Calculated properties

C<sub>18</sub>H<sub>10</sub>Cl<sub>2</sub>Sb<sub>2</sub>O<sub>4</sub> (space group P2<sub>1</sub>/c) by TASK -> N(E) within ~0.4 eV of E<sub>F</sub> 0.054 states/eV per atom
Sr3CoZnO6 (space group R-3c), spins ferromagnetic by r2SCAN meta-GGA -> N(E) within ~0.4 eV of E<sub>F</sub> 0.266 states/eV per atom, spin polarization around the Fermi energy -95.23 %, largest local spin magnetic moment μ<sub>spin</sub> 0.759 Bohr magnetons
Ga<sub>3</sub>B<sub>5</sub>N<sub>6</sub>Sb<sub>2</sub> (space group Pm) by optPBE-vdW -> N(E) within ~0.4 eV of E<sub>F</sub> 0.123 states/eV per atom
Pb<sub>5</sub>Ge<sub>4</sub>Si<sub>7</sub> (space group Pm), at the lattice parameters of Sn<sub>5</sub>Ge<sub>4</sub>Si<sub>7</sub> by r2SCAN meta-GGA -> N(E) within ~0.4 eV of E<sub>F</sub> 0.248 states/eV per atom
Mg<sub>2</sub>Pt<sub>9</sub>Ru (space group P4/mmm) by HISS -> N(E) within ~0.4 eV of E<sub>F</sub> 0.531 states/eV per atom
TaMnIr2 (space group Pmmm), +1.5% biaxial strain in the (001) plane by GGA-PBEsol (remark: not the ground state) -> N(E) within ~0.4 eV of E<sub>F</sub> 0.843 states/eV per atom, largest local spin magnetic moment μ<sub>spin</sub> 2.025 Bohr magnetons, elastic strain energy 8.830 meV per atom, mean in-plane stress (negative in compression) 6.624 GPa
HfZr<sub>2</sub>NbS<sub>8</sub> (space group C222) by WC -> N(E) within ~0.4 eV of E<sub>F</sub> 0.368 states/eV per atom
ZrCo<sub>6</sub>P<sub>4</sub> (space group P-6m2) by MS0 -> N(E) within ~0.4 eV of E<sub>F</sub> 0.652 states/eV per atom
PdAgCuO<sub>4</sub> (space group Imma), (001) plane strained biaxially by +1% by BLYP -> N(E) within ~0.4 eV of E<sub>F</sub> 0.500 states/eV per atom
NaRuO<sub>3</sub> (space group R-3c) by TPSS (remark: not the ground state) -> N(E) within ~0.4 eV of E<sub>F</sub> 0.579 states/eV per atom, spin polarization around the Fermi energy 22.16 %, largest local spin magnetic moment μ<sub>spin</sub> 0.969 Bohr magnetons
W<sub>5</sub>Ge<sub>3</sub> (space group I4/mcm) by SG4 -> N(E) within ~0.4 eV of E<sub>F</sub> 0.623 states/eV per atom
Hf<sub>3</sub>NbO<sub>8</sub> (space group P-4m2), (001) plane strained biaxially by -2.25% by GGA-PBEsol (remark: doubtful: the average over energy may be far from the value at the Fermi level itself, and can even change the other way) -> N(E) within ~0.4 eV of E<sub>F</sub> 0.314 states/eV per atom